Calculated properties

amorphous In-Ga-Zn oxide (In:Ga:Zn = 5:1:6), O atom (bonded to 1 In, 1 Ga and 2 Zn at 1.85 to 2.11 Å), defect-free, quenched sample 4 by HSE06 on r²SCAN geometries (remark: such values missed their lab check; a learned potential made the glass) => quadrupole coupling C_Q of ¹⁷O 3.00 MHz
the gas-phase dissociation IrHF2 → IrHF + F by PBE0-D3(BJ)//ωB97X-D3(BJ) (remark: not checked against measurements; a ground state's spin is unsure) => bond dissociation energy at 0 K 4.73 eV